formula, case, functional, remark, result
"freestanding HfO2 membrane with (112) faces and 8 cation layers, derived from the tetragonal P42/nmc polymorph", "indices for (a, b, c) = (3.6, 3.6, 5.2) Å, 3 H2O(ads) per 36 Å² on each side", one-shot HSE06 on r2SCAN+rVV10 orbitals and geometries, this method missed its lab check; it may have no barrier to the lower form; some molecules are loosely bound and turn easily; sensitive to the arrangement of H; only metastable; the k-mesh can miss a band edge, ionization energy (IE) from the bulk VBM to the mean vacuum level of the two faces 7.00 eV
isolated slab with 6 metal-atom layers built from bulk P21/c ZrO2 in the (100) orientation, 2 HCl adsorbed on each surface per 28 Å² cell, HSE06 on r2SCAN+rVV10 geometries, not checked against measurements; sensitive to the arrangement of H; the k-mesh can miss a band edge, mean IE of the two faces 8.60 eV; electron affinity averaged over both surfaces 4.04 eV; calculated bandgap energy (counting any surface states) 4.56 eV
free-standing (010) slab of polar orthorhombic (Pca21) Hf0.5Zr0.5O2 with 6 cation layers, "polar c axis, alternating Hf and Zr planes, under -3% biaxial strain, clean surfaces", HSE06 on r2SCAN+rVV10 geometries, this method missed its lab check; the k-mesh can miss a band edge, ionization energy (IE) from the bulk VBM to the mean vacuum level of the two faces 8.71 eV